DFT results

HSE12s predicts that Sn₂NiMg [Cmmm, orthorhombic] has a DOS within ~0.2 eV of E_F of 0.285 states/eV per atom and a mean Fermi velocity ⟨v_F⟩ of 8.439 10⁵ m/s.
HISS gives the (001) surface of In6GaBi2 [C2/m] (7.9 Å film) a calculated energy band gap of 0.00 eV.
PET-OMat-S+D3(BJ) (machine-learned potential) gives LiAgCuPS4 [Aem2] an E_form of -0.54 eV per atom.
r²SCAN predicts that Se_P (site 4 of 6) in AlB₂P₃ [P3m1, trigonal] (1 of 18 replaced) has a calculated HOMO-LUMO energy gap ΔE_HL of 0.000 eV.
r²SCAN predicts that the (101) surface plane of ZnMg₄Sr₅ [P4/mmm, tetragonal] (11.9-Å-thick slab) has a work function of 2.87 eV.
r²SCAN+rVV10 predicts that Ag substituting for Mn (site 1 of 2) in Mn2FeTaO6 [R3] (1 in 8) (remark: doubtful: it includes the strain energy of another functional's geometry) has a substitution energy of 3.53 eV.
HSE12s gives v_Sr[0] in Cu₄SrAs₂ [P4₂/mnm, tetragonal] (28 atoms/cell) a DOS within ~0.4 eV of E_F of 0.203 states/eV per atom.
vdW-DF2 gives Ti₂Si₃Ge [C2, monoclinic] (remark: doubtful: it includes the strain energy of another functional's geometry) an E_form of -0.07 eV per atom.
optB86b-vdW gives SnGa₃Ni₄Sr₂ [C222, orthorhombic] a DOS within ~0.4 eV of E_F of 0.587 states/eV per atom.
r²SCAN predicts that a sheet of In2Ga6Se7S has an ionization potential of 6.01 eV.
PBEsol gives InIr₈ [I4/mmm, tetragonal] a DOS within ~0.4 eV of E_F of 1.134 states/eV per atom.
mBEEF predicts that Sn₄Pt₃ [C2/m, monoclinic] (remark: doubtful: it includes the strain energy of another functional's geometry) has an E_form of -0.54 eV per atom.
r²SCAN predicts that the (0001) surface plane of In₃ZnAg₃ [P6₃/mmc, hexagonal] (11.1-Å-thick slab) has a DOS within ~0.2 eV of E_F of 0.391 states/eV per atom.
r²SCAN+rVV10 predicts that Mo₅Nb₇ [Cmmm, orthorhombic] has a DOS within ~0.4 eV of E_F of 0.805 states/eV per atom.
N12 predicts that Sn2SiGe4C [Pm] has a DOS within ~0.4 eV of E_F of 0.183 states/eV per atom and an excess enthalpy over a mechanical mixture of Pm Sn₂Ge₅C and Pm Sn₂Si₅C of -11.99 meV per atom.
TASK gives the (100) surface plane of Be₂SrN₂ [I4/mcm, tetragonal] (8.4-Å-thick slab) a calculated smallest valence-to-conduction band gap at the same k-point of 3.101 eV.
PBEsol predicts that Se substituting for S in Cs3KS2 [P-4m2] (1 in 8) has a substitution energy of -0.03 eV.
r²SCAN predicts that Y_Ba[0] (site 1 of 2) in YBa₃Sb₂O₉ [P3̄m1, trigonal] (30 atoms/cell) (remark: doubtful: the cell's symmetry or starting geometry may have kept it from a lower structure) has an average nearest-neighbor outward relaxation at the defect site of -0.139 angstrom and a maximum host-atom displacement of 0.283 angstrom.
r²SCAN+D3(BJ) gives IrPd2Zn5 [I4/mmm] a volume per atom of 13.6 Å^3/atom.
HSE06 predicts that the (010) surface plane of Cd₅STe₄ [Cm, monoclinic] (6.8-Å-thick slab) has an ionization potential of 5.84 eV.
HLE17 gives Ag₃AsSe₄ [Pmn2₁, orthorhombic] (remark: doubtful) a directional harmonic mean hole mass ⟨1/m_h*⟩⁻¹ of 1.792 m_0.
BEEF-vdW gives a two-dimensional structure of MnCa₂I₆ [R3̄, rhombohedral] (number of layers: 2) a maximum spin magnetic moment on a single atom of 4.404 μ_B.
PBEsol gives the (110) surface plane of AlRh₂Mo [P4/mmm, tetragonal] (4.0-Å-thick slab) a surface energy per unit area of 2.64 J m⁻².
HSE06 predicts that the (101̄0) surface plane of Bi₂Ti₆P [P6̄2m, hexagonal] (12.5-Å-thick slab) has a DOS within ~0.2 eV of E_F of 0.457 states/eV per atom.
LDA predicts that Cd substituting for In (next to 4 Sb) in In2Al2AsSb3 [Pm] (1 in 8) has a calculated widest band gap in the vicinity of the Fermi level of 0.262 eV and a calculated HOMO-LUMO energy gap ΔE_HL of 0.000 eV.
r²SCAN predicts that v_Fe[0] in a sheet of Pd₂FeO₆ (36 atoms/cell) has a DOS within ~0.4 eV of E_F of 0.277 states/eV per atom, a near-E_F spin polarization of -89.63 %, a total spin magnetic moment of the cell of 10 μ_B and a maximum spin magnetic moment on a single atom of 2.267 μ_B.
AM05 gives Pt substituting for Ru in RuO2 [Pa-3] (1 in 8) (remark: doubtful: it includes the strain energy of another functional's geometry) a substitution energy of 1.46 eV.
PBEsol gives a neutral Sn vacancy (next to 5 Sb and 1 Te) in Sn4Sb3Te [Cmmm] (32-atom cell) a DOS within ~0.4 eV of E_F of 0.507 states/eV per atom.
HSE12 gives the (112̄0) surface plane of Mo₄NbTa₂Ti [R3̄m, rhombohedral] (6.8-Å-thick slab) a work function of 4.79 eV.
r²SCAN gives the (010) surface plane of Ga₂Ni₄La₃ [C2/m, monoclinic] (6.3-Å-thick slab) an average nearest-neighbor distance of 2.500 angstrom, a distance between the top and bottom atomic planes of the slab of 5.443 angstrom and a min. internuclear distance of 2.365 angstrom.
LDA predicts that the (100) surface plane of Al₂Ag₂Sr [I4/mmm, tetragonal] (6.5-Å-thick slab) has a DOS within ~0.2 eV of E_F of 0.491 states/eV per atom.
SOGGA gives a neutral In vacancy (site 2 of 3) in CaAg6In6 [C2/m] (26-atom cell, from the pure elements) (remark: doubtful: it includes the strain energy of another functional's geometry) a defect formation energy of 1.41 eV.